DFT results

gas-phase reaction NH3 + Si(OH)3(Si(OH)3) → SiH(OH)3 + Si(OH)3(NH2), second reactant: a molecular model of an oxygen vacancy, which is an Si-Si bond; surface modeled: silica by ωB97X-D3(BJ) => H-Si distance (new bond in the first product) 1.48 Å, H-Si Mayer bond order (new bond in the first product) 0.96, Si-N distance (new bond in the second product) 1.70 Å, Si-N Mayer bond order (new bond in the second product) 1.23, Hirshfeld charge on the Si in the second product 0.54 e
zinc-blende InP [F-43m], Mg on In's site by DD-RSH-CAM (remark: this method missed its lab check) => highest stable charge 0.00 e, lowest stable charge -1 e
2H-WSe2 [P6_3/mmc, No. 194], N_Se-O_Se, 2H polytype, at the measured lattice, charge -1, atom: N with 3 W at 2.02 Å and 1 O at 2.40 Å, part of the defect by HSE06 ΔSCF on r²SCAN geometries (remark: such values missed their lab check) => core-level N 1s binding-energy shift (relative to N on Se's site at charge -1) -0.10 eV
outward Cl diffusion at Al-terminated θ-CuAl2(001), 1.4 Cl nm⁻², initial state: lowest-energy site 2.15–4.3 Å deep, final state: lowest-energy site ≤ 2.15 Å deep by rev-vdW-DF2 + harmonic transition-state theory (remark: not checked against measurements; metastable, as a structure with a displaced host atom lies lower) => log10 of the rate constant in s⁻¹ (200 °C) 5.9, log10 of the rate constant in s⁻¹ (300 °C) 7.1, log10 of the rate constant in s⁻¹ (400 °C) 7.9
HfO2/nitrided SiO2 on Si(001), O atom (bonded to 2 Si at 1.62 to 1.72 Å with an angle of 144°; 3.4 Å from the defect's centre; 1.2 Å into the amorphous SiO2 from the Si/SiO2 interface at the channel's lower face) at a Si dangling bond (backed by three Si) (charge -1; 0.2 Å into the Si from the Si/SiO2 interface at the channel's lower face) in a stack by DFT-HSE06 (remark: one small model of the interface) => intrinsic-atomic-orbital (IAO) charge of O (ground state) -0.89 e
CH3CCHCCH2(a) → CH3CCHCCH(a) + H(a) on NiSi(111)-Ni/Si by harmonic transition-state theory on RPBE//rev-vdW-DF2 => log10 of the forward rate constant in s⁻¹ (200 °C) 4.7, log10 of the forward rate constant in s⁻¹ (300 °C) 6.3, log10 of the forward rate constant in s⁻¹ (400 °C) 7.4, log10 of the backward rate constant in s⁻¹ (300 °C, per site at unit coverages) 4.5
one Ne atom on free-standing graphene with a divacancy whose 4 rim atoms are replaced by O by rev-vdW-DF2 on r²SCAN+rVV10 geometries (remark: r2SCAN+rVV10 missed its lab check on the few such cases measured) => adsorption energy (in its physisorption well, negative if bound) -0.045 eV
t-HfO2:Y (P42/nmc) with 6.25% Y on the cation sublattice and 1.56% charge-compensating V_O on the O sublattice, polar-phase (111) in-plane lattice, ε∥ = +1%, this phase in its lowest-energy epitaxial orientation, single quasirandom Hf30Y2O63 supercell by r²SCAN+rVV10 (remark: the tetragonal cell is distorted, and is tetragonal only on average) => density 10.144 g/cm³, effective polar phonon frequency 184 cm-1
InGaZnO4 [P2/m, No. 10], W_In defect, ordered-cation model, ground-state structure for each q by DFT-HSE06 (remark: the supercell may bias an open shell's anisotropy; not checked against measurements) => transition level above the valence band top at a hydrostatic volume change of -1.5% (+2/+1) 2.582 eV, transition level above the valence band top at a hydrostatic volume change of +1.5% (+2/+1) 2.695 eV, transition level above the valence band top at -2% biaxial strain in the (001) plane (+2/+1) 2.824 eV, transition level above the valence band top at +2% biaxial strain in the (001) plane (+2/+1) 2.447 eV, transition level above the valence band top at -1% strain under uniaxial stress along [100] (+2/+1) 2.672 eV, transition level above the valence band top at +1% strain under uniaxial stress along [100] (+2/+1) 2.605 eV
Mo/Si-terminated A15 Mo3Si(100) with one adsorbed Cl atom per cell, 95 Å² surface cell by r²SCAN + Boltzmann transport (remark: this method missed its lab check on pure metals) => diffuseness 1 - p of electron scattering (share of drift momentum lost, 0 if specular) 0.330, added resistivity times thickness per surface of a thick film (averaged over current directions) 6.59 μΩ cm nm, added resistivity times thickness per surface of a thick film (current along the less resistive of two perpendicular surface axes) 6.55 μΩ cm nm, added resistivity times thickness per surface of a thick film (current along the more resistive of two perpendicular surface axes) 6.63 μΩ cm nm, diffuse-scattering cross-section per defect 21.3 Å², rise in resistivity times thickness over the clean surface's, scaled to one defect per nm² 4.24 μΩ cm nm
process e⁻ + TeH(SiH3) → TeH⁻ + SiH3 (DEA, gas phase) by ωB97M-V//ωB97X-D3(BJ) (remark: not checked against measurements) => thermochemical threshold energy at 0 K 0.66 eV
a-InGaO (In:Ga = 1:1), Ga atom (bonded to 5 O; 3.51 Å from the defect) at an O vacancy holding one H (charge -1; as H on metal; the missing O was bonded to 1 In and 2 Ga; nearest metals In at 1.5 Å, Ga at 1.7 Å, Ga at 2.7 Å, Ga at 3.5 Å and In at 3.7 Å) by DFT-r2SCAN (remark: such values missed their lab check; a learned potential made the glass; metals trap two of the electrons, and in HSE06 such forms are almost never as stable as charge +1; the sign means little, as η is near 1) => quadrupole coupling C_Q of ⁷¹Ga -13.1 MHz, field-gradient asymmetry η 0.97
a-SiO2, reaction Si-O + H2S → Si-SH + H-O of one molecule with one Si-O bond, one bond chosen as representative, 1.62 Å long, coordination 4 O at the attacked Si and 2 Si at the leaving O, angle at that O 142° by r²SCAN on r²SCAN+rVV10 geometries (remark: the same calculation in r2SCAN+rVV10 missed its lab check on reaction energies; a learned potential made the glass) => reaction energy (from the free gas and the empty glass, negative if favourable) 1.83 eV
beta-Si3N4, Rh_Si defect, μ_tot(q = 0) = 1 μB, μ_tot(q = -1) = 2 μB by DFT-r2SCAN (remark: such values missed their lab check) => emission width at 0 K (electron capture at charge 0) 0.49 eV, emission width at 0 K (hole capture at charge -1) 0.47 eV
alpha-Al2O3 [R-3c, No. 167], Va_O-H_i, charge state -3, C1 symmetry by HSE06 at r²SCAN's lattice => bond length H-Al (the shortest at the defect) 1.583 Å
zinc-blende BP [F-43m], interstitial Fe by DD-RSH-CAM (remark: a lower state may be missing; this method missed its lab check on levels) => emission width at 300 K (hole capture at charge 0) 0.21 eV